Mg3ZnPo4 (P-43m) by r2SCAN+rVV10 -> principal EFG component Vzz at the Mg site 0.26 ×10²¹ V/m², asymmetry parameter η of the Mg EFG tensor 0.00, unsigned quadrupole coupling constant (QCC) of Mg 1.26 MHz, highest Mg NQR frequency 0.377 MHz, principal EFG component Vzz at the Zn site 0.00 ×10²¹ V/m², principal EFG component Vzz at the Po site 28.0 ×10²¹ V/m²
Cr₃CoP₆Te₂O₂₄ (P1) by r2SCAN+U -> principal EFG component Vzz at the Co site 6.22 ×10²¹ V/m², asymmetry parameter η of the Co EFG tensor 0.21, unsigned quadrupole coupling constant (QCC) of Co 63.1 MHz, highest Co NQR frequency 13.5 MHz
MgNi4O8 (R-3m) by r2SCAN+U -> principal EFG component Vzz at the Mg site 0.72 ×10²¹ V/m², asymmetry parameter η of the Mg EFG tensor 0.00, unsigned quadrupole coupling constant (QCC) of Mg 3.49 MHz, highest Mg NQR frequency 1.05 MHz
La₂Pt₃InSn₄ intermetallic (P4̄m2) by DFT (r2SCAN) -> principal EFG component Vzz at the La site 6.39 ×10²¹ V/m², asymmetry parameter η of the La EFG tensor 0.35, unsigned quadrupole coupling constant (QCC) of La 31.8 MHz, highest La NQR frequency 6.73 MHz, principal EFG component Vzz at the In site -10.8 ×10²¹ V/m², asymmetry parameter η of the In EFG tensor 0.00
SrHf2F10 (C2/c) by DFT (r2SCAN) -> principal EFG component Vzz at the Sr site -3.59 ×10²¹ V/m², asymmetry parameter η of the Sr EFG tensor 0.20, unsigned quadrupole coupling constant (QCC) of Sr 26.5 MHz, highest Sr NQR frequency 4.40 MHz, principal EFG component Vzz at the Hf site 10.7 ×10²¹ V/m², asymmetry parameter η of the Hf EFG tensor 0.34
titanium tin phosphide Ti₅Sn₃P (P6₃/mcm) by DFT (r2SCAN) -> principal EFG component Vzz at the Sn site -14.2 ×10²¹ V/m², asymmetry parameter η of the Sn EFG tensor 0.75, principal EFG component Vzz at the P site 4.41 ×10²¹ V/m², asymmetry parameter η of the P EFG tensor 0.00
Ba2MgAg3Sb4 (P-4m2) by r2SCAN+rVV10 -> principal EFG component Vzz at the Ba site 2.99 ×10²¹ V/m², asymmetry parameter η of the Ba EFG tensor 0.20, unsigned quadrupole coupling constant (QCC) of Ba 17.1 MHz, highest Ba NQR frequency 8.60 MHz, principal EFG component Vzz at the Mg site -0.23 ×10²¹ V/m², asymmetry parameter η of the Mg EFG tensor 0.00
NiRh₂Pt₆ intermetallic (C2/m) by DFT (r2SCAN) -> principal EFG component Vzz at the Ni site 0.88 ×10²¹ V/m², asymmetry parameter η of the Ni EFG tensor 0.90, unsigned quadrupole coupling constant (QCC) of Ni 3.45 MHz, highest Ni NQR frequency 1.94 MHz
barium indium rhenium oxide Ba₂InReO₆ (Fm3̄m) by DFT (r2SCAN) -> principal EFG component Vzz at the Ba site 0.00 ×10²¹ V/m², principal EFG component Vzz at the In site 0.00 ×10²¹ V/m², principal EFG component Vzz at the Re site 0.00 ×10²¹ V/m², principal EFG component Vzz at the O site 6.83 ×10²¹ V/m², asymmetry parameter η of the O EFG tensor 0.00, unsigned quadrupole coupling constant (QCC) of O 4.23 MHz
La2MnGa10 (I4/mmm) by DFT (r2SCAN) -> principal EFG component Vzz at the La site 4.69 ×10²¹ V/m², asymmetry parameter η of the La EFG tensor 0.00, unsigned quadrupole coupling constant (QCC) of La 23.4 MHz, highest La NQR frequency 5.01 MHz, principal EFG component Vzz at the Mn site -4.10 ×10²¹ V/m², asymmetry parameter η of the Mn EFG tensor 0.00
ilmenite-type MnSnO3 (R-3) by r2SCAN+U -> principal EFG component Vzz at the Mn site 2.34 ×10²¹ V/m², asymmetry parameter η of the Mn EFG tensor 0.00, unsigned quadrupole coupling constant (QCC) of Mn 18.7 MHz, highest Mn NQR frequency 5.61 MHz, principal EFG component Vzz at the Sn site 4.26 ×10²¹ V/m², asymmetry parameter η of the Sn EFG tensor 0.00
Ti8Mo2Rh (C2/m) by DFT (r2SCAN) -> principal EFG component Vzz at the Mo site 9.39 ×10²¹ V/m², asymmetry parameter η of the Mo EFG tensor 0.28, unsigned quadrupole coupling constant (QCC) of Mo 4.99 MHz, highest Mo NQR frequency 1.48 MHz, principal EFG component Vzz at the Rh site 3.80 ×10²¹ V/m², asymmetry parameter η of the Rh EFG tensor 0.22
cesium yttrium vanadium sulfide CsYVS₄ (P2₁/m) by r2SCAN+rVV10 -> principal EFG component Vzz at the V site -7.82 ×10²¹ V/m², asymmetry parameter η of the V EFG tensor 0.40, unsigned quadrupole coupling constant (QCC) of V 9.83 MHz, highest V NQR frequency 2.07 MHz
Mg₂In₂Sn₃ intermetallic (Cmmm) by DFT (r2SCAN) -> principal EFG component Vzz at the Mg site 0.78 ×10²¹ V/m², asymmetry parameter η of the Mg EFG tensor 0.19, unsigned quadrupole coupling constant (QCC) of Mg 3.76 MHz, highest Mg NQR frequency 1.12 MHz, principal EFG component Vzz at the In site -5.31 ×10²¹ V/m², asymmetry parameter η of the In EFG tensor 0.03
La₂Zn₃In₃ intermetallic (Pmmm) by DFT (r2SCAN) -> principal EFG component Vzz at the La site 1.46 ×10²¹ V/m², asymmetry parameter η of the La EFG tensor 0.53, unsigned quadrupole coupling constant (QCC) of La 7.26 MHz, highest La NQR frequency 1.51 MHz
silver gold antimonide Ag₆AuSb (P1̄) by DFT (r2SCAN) -> principal EFG component Vzz at the Sb site -1.64 ×10²¹ V/m², asymmetry parameter η of the Sb EFG tensor 0.19, unsigned quadrupole coupling constant (QCC) of Sb 21.5 MHz, highest Sb NQR frequency 6.40 MHz